crystal & space group & system & method & nearest-neighbour Sn–Ga distance, charge state +1 [Å] & Sn off-site displacement, q = +1 [Å] & nearest-neighbour Sn–Ga distance, charge state 0 [Å] & Sn off-site displacement, q = 0 [Å] & nearest-neighbour Sn–Ga distance, charge state -1 [Å] & Sn off-site displacement, q = -1 [Å] \\
\hline
Ga$_{3}$AlP$_{4}$ & P$\bar{4}$3m, #215 & tin-on-phosphorus substitution (Sn$_{P}$), ordered phase of the alloy & DD-RSH-CAM & 2.58 & 0.06 & 2.55 & 0.09 & 2.52 & 0.02 \\